DFT results

According to r²SCAN+rVV10, a single Mo adatom on Ru(0001) with Au in a quarter of its top layer (remark: the slab's magnetism may be an artefact; the added element's arrangement is assumed) has an adatom–Ru bond length (shortest) at the most stable site of 2.33 Å, an adatom z coordinate at its ground-state site, with the clean surface's topmost atom at z = 0 of 1.35 Å, a Bader charge in the most favourable adsorption site of 0.59 e and a size of the adatom's Hirshfeld spin moment at its lowest-energy binding site of 0.00 μ_B.